Calculated properties

GaAs0.0625P0.9375/Al0.3125Ga0.6875P on GaP(110)
functional: HSE06+SOC
band offset CBM(Al<sub>0.3125</sub>Ga<sub>0.6875</sub>P) − CBM(GaAs<sub>0.0625</sub>P<sub>0.9375</sub>): -0.179 eV
band offset VBM(GaAs<sub>0.0625</sub>P<sub>0.9375</sub>) − VBM(Al<sub>0.3125</sub>Ga<sub>0.6875</sub>P): 0.239 eV
calculated energy gap of GaAs<sub>0.0625</sub>P<sub>0.9375</sub>: 2.15 eV
calculated energy gap of Al<sub>0.3125</sub>Ga<sub>0.6875</sub>P: 2.21 eV